Calculated properties

1. TaMoWAl (I4/mmm): HSE06 electronic DOS in a window of about ±0.4 eV centered on the Fermi energy 0.620 states/eV per atom, ω$_{max}$(Γ) of the simulation cell 325.9 cm-1, mixing enthalpy with respect to P4/mmm Ta$_{2}$WAl and P4/mmm Mo$_{2}$WAl 62.47 meV/atom